## CdBe2Te3 (space group Fdd2)
r2SCAN+rVV10 results
density: 5.46 g/cm^3
energy above the lowest-energy combination of other phases: 34 meV per atom
cohesive energy: 3.20 eV/atom